Simulation summary

According to r2SCAN on r2SCAN+rVV10 geometries, a surface Co atom (bonded to 9 Co, and to P of the adsorbate; 0.1 Å above the adsorbate-free surface's top heavy atom) beside intact adsorbed PH3 on clean Co(0001) surface (θ = 1.19 nm⁻²) (remark: at best metastable, as a reacted form is lower) has a Bader effective charge of cobalt in the ground state of -0.05 e, a q$_{Bader}$(Co) with the core hole (hole charge included) of -0.12 e, an on-site spin magnetic moment μ$_{s}$ of Co (ground state, no core hole) of 1.52 μB and an on-site spin magnetic moment μ$_{s}$ of Co (XPS final state, with core hole) of 0.35 μB.